HfTiGeSi3 [No. 5], -1.2% biaxial strain in the (001) plane by DFT-PBE → mean density of states in a window of roughly ±0.2 eV centred on E_F 0.350 states/eV per atom, E(ε) − E(0) 4.360 meV atom⁻¹, mean biaxial stress (tension positive) -3.735 GPa
zinc-blende GaBi [F-43m], at 1 GPa by rSCAN → mean density of states in a window of roughly ±0.2 eV centred on E_F 0.060 states/eV per atom
FeCoPdNi [No. 47] by MS2 → mean density of states in a window of roughly ±0.2 eV centred on E_F 0.344 states/eV per atom, average v_F 5.881 10⁵ m/s, degree of spin polarisation around E_F -19.38 %, maximum local spin moment 3.018 Bohr magnetons
HfWN [No. 65] by PW91 → mean density of states in a window of roughly ±0.2 eV centred on E_F 0.656 states/eV per atom
InAlTe3 [Cm] by PBE+D3(BJ) → mean density of states in a window of roughly ±0.2 eV centred on E_F 0.279 states/eV per atom
AuNi3 [No. 166], on the lattice of AuCu3 by DFT-PBE → mean density of states in a window of roughly ±0.2 eV centred on E_F 1.492 states/eV per atom, average v_F 2.309 10⁵ m/s, degree of spin polarisation around E_F -75.08 %, maximum local spin moment 0.689 Bohr magnetons
CeRhCd2In3 [P-4m2], +1% biaxial strain in the (100) plane by DFT-PBEsol → mean density of states in a window of roughly ±0.2 eV centred on E_F 1.290 states/eV per atom, degree of spin polarisation around E_F 56.45 %, maximum local spin moment 0.525 Bohr magnetons, E(ε) − E(0) 1.828 meV atom⁻¹, mean biaxial stress (tension positive) 1.458 GPa
Ta3Al5 [No. 47] by DFT-PBE → mean density of states in a window of roughly ±0.2 eV centred on E_F 0.500 states/eV per atom
W2Ti2Si3Ge [No. 6] by DFT-r2SCAN → mean density of states in a window of roughly ±0.2 eV centred on E_F 0.419 states/eV per atom
VRuNiSi [No. 119], at 16 GPa by DFT-PBE → mean density of states in a window of roughly ±0.2 eV centred on E_F 0.914 states/eV per atom, average v_F 2.182 10⁵ m/s, degree of spin polarisation around E_F -16.63 %, maximum local spin moment 0.666 Bohr magnetons
NaHgP [No. 129] by DFT-r2SCAN (remark: doubtful) → mean density of states in a window of roughly ±0.2 eV centred on E_F 0.044 states/eV per atom
InAl3As4 [No. 10], at 5 GPa by DFT-PBEsol → mean density of states in a window of roughly ±0.2 eV centred on E_F 0.264 states/eV per atom
WTiCN [No. 160] by AM05 → mean density of states in a window of roughly ±0.2 eV centred on E_F 0.335 states/eV per atom, average v_F 6.315 10⁵ m/s
TiSnSe4 [No. 10], -3% biaxial strain in the (100) plane, other dimensions held by optB88-vdW → mean density of states in a window of roughly ±0.2 eV centred on E_F 0.278 states/eV per atom
WMoAgAl5 [No. 123], +1.2% biaxial strain in the (100) plane by LAK → mean density of states in a window of roughly ±0.2 eV centred on E_F 0.118 states/eV per atom
fcc calcium by DFT (LDA) → mean density of states in a window of roughly ±0.2 eV centred on E_F 1.303 states/eV per atom, isotropically averaged Drude plasma energy 3.867 eV, directionally averaged resistivity–mean free path product 11.48 10⁻¹⁶ Ω m²
K2AuGaI6 [No. 123] by WC (remark: doubtful) → mean density of states in a window of roughly ±0.2 eV centred on E_F 0.129 states/eV per atom
CoPd2NiGe4 [Pm], at 3 GPa by DFT (LDA) → mean density of states in a window of roughly ±0.2 eV centred on E_F 0.305 states/eV per atom
W2Co [No. 69] by DFT-PBEsol (remark: doubtful) → mean density of states in a window of roughly ±0.2 eV centred on E_F 0.543 states/eV per atom
TaWAs2 [No. 25], -2.4% biaxial strain in the (100) plane by DFT-PBEsol → mean density of states in a window of roughly ±0.2 eV centred on E_F 0.386 states/eV per atom, average v_F 4.357 10⁵ m/s, E(ε) − E(0) 23.28 meV atom⁻¹, mean biaxial stress (tension positive) -9.462 GPa
TaNbC2 [P-6m2] by vdW-DF-C09 → mean density of states in a window of roughly ±0.2 eV centred on E_F 0.840 states/eV per atom, average v_F 3.490 10⁵ m/s
Heusler MnFe2Al [Fm-3m], on the lattice of VFe2Al by DFT-r2SCAN (remark: doubtful) → mean density of states in a window of roughly ±0.2 eV centred on E_F 1.108 states/eV per atom, degree of spin polarisation around E_F -42.82 %
β-diniobium nitride by DFT-PBE (remark: doubtful: the k-mesh, or the interpolation on it, may be too coarse) → mean density of states in a window of roughly ±0.2 eV centred on E_F 0.385 states/eV per atom
vanadium dioxide(R) by DFT-PBEsol → mean density of states in a window of roughly ±0.2 eV centred on E_F 0.507 states/eV per atom, degree of spin polarisation around E_F 82.88 %, maximum local spin moment 1.016 Bohr magnetons